First-principles data

HgGeSe2 in Pmn21, (100) face, 7.8 Å thin film; DFT-HSE06; conduction band minimum below the vacuum level: 4.97 eV
ThCr2Si2-type BaPd2As2 in I4/mmm, Pt-for-Pd substitution (Pt_{Pd}), substitution level 1/10; DFT-PBEsol; lattice parameter along the a axis: 4.453 Å; cell parameter along the c axis: 10.41 Å; avg. dopant–NN distance (4 neighbors): 2.529 Å; relative change in volume per atom: 0.314 %
Bi2Sb4Te9, sheet; PBE+D3(BJ); conduction band minimum below the vacuum level: 4.35 eV
4H-SnS2 in P63mc, sheet, 4 layers; r2SCAN+D3(BJ); conduction band minimum below the vacuum level: 5.36 eV [measured: SnS2 (P-3m1): electron affinity 4.16 eV (single crystal, 300 K, slight surface contamination, possible band bending, XPS and IPES)]
LiBeAs in P4/nmm, (100) face, 9.4 Å thin film; HSE06@PBE; calculated E_gap: 1.70 eV
LaLuZr2O7 in Imma; DFT-PBEsol; G_VRH: 89.40 GPa; VRH Young's modulus: 228.8 GPa; highest Γ-point phonon frequency of the simulation cell: 761.2 cm⁻¹
ScBN2 in Pmn21; DFT-PBEsol; average volume per atom: 8.6 Å^3/atom
Li2TaNbO6 in R-3, (11-20) surface, 5.2 Å film; DFT-PBEsol; surface energy per unit area: 0.96 J/m²
HfZr2S6, 2D slab; DFT-r2SCAN; highest Γ-point phonon frequency of the simulation cell: 341.9 cm⁻¹
Si3C2Ge in I-4m2, (100) face, 4.9 Å thin film; DFT-PBE; N(E) within ~0.2 eV of E_F: 0.309 states/eV per atom
V5S4 in I4/m, (110) surface, 18.8 Å film; DFT-r2SCAN; WF: 3.55 eV
GeSb2S2Te2 in R3m, neutral Te monovacancy (V_{Te}) (3-fold site), 28-atom supercell; rVV10; calculated largest gap near E_F: 0.342 eV; calculated energy gap between occupied and unoccupied states: 0.342 eV
hcp lithium metal, substitutional Mg dopant (Mg_{Li}), substitution level 1/48; DFT-PBEsol; substitutional energy: -0.11 eV
Ca2HfZrS6 in R3, neutral Zr interstitial, 30-atom cell, from the pure elements; DFT-r2SCAN (remark: doubtful: it includes the strain energy of another functional's geometry); E_f: -1.10 eV
HZO in Pc, (010) face, 10.1 Å thin film; MACE-MPA-0 (machine-learned potential); surface energy per unit area: 1.50 J/m²
hexagonal diamond Si in P63/mmc, (0001) surface, 9.5 Å film, hydrogen-capped; HSE06@PBE; calculated lowest direct band-gap energy E_dir: 2.180 eV [measured: bulk Si (diamond, Fd-3m): smallest direct gap 3.4 eV (approximate)]